{"formula": "TiAg₄Te₃S", "sg": "Cm", "xc": "PET-OMat-S (machine-learned potential)", "E_f [eV/atom]": -0.33}
{"formula": "NiHf₂Si₂", "sg": "Immm", "xc": "r2SCAN", "density of states within about 0.2 eV of the Fermi energy [states/eV per atom]": 0.574}
{"formula": "LiSi2P3", "sg": "Imm2", "xc": "PBEsol", "average volume per atom [A^3/atom]": 18.8}
{"formula": "Sn2OH2", "sg": "C2/m", "xc": "rVV10", "arithmetic mean of the Voigt and Reuss shear moduli [GPa]": 9.91, "Hill-averaged Young's modulus [GPa]": 24.70, "polycrystalline Poisson's ratio ν (Hill average)": 0.246}